{"formula": "Ba2Pt6GeAs", "sg": "R-3m", "case": "(11-20) surface, 6.7 Å film", "xc": "r2SCAN", "mean density of states in a window of roughly ±0.2 eV centred on EF [states/eV per atom]": 0.493}
{"formula": "YCu4 intermetallic", "sg": "I4/mmm", "case": "(001) slab, 8.9 Å thick layer", "xc": "r2SCAN", "E_surf [J/m^2]": 1.25}